Task: estimate the HSE06+BSE result for Bi2UO6 [No. 164] (+1.5% biaxial strain parallel to (0001), zero out-of-plane strain) (remark: doubtful).
Answer: binding energy of the lowest direct exciton 0.338 eV, energy of the lowest bright exciton 2.931 eV and refractive index at 589 nm with excitons 2.772

Task: estimate the r2SCAN meta-GGA result for AgCuAu3Sn3 [P3m1] (+3% biaxial strain in the (10-10) plane).
Answer: volume 21.4 Å³/atom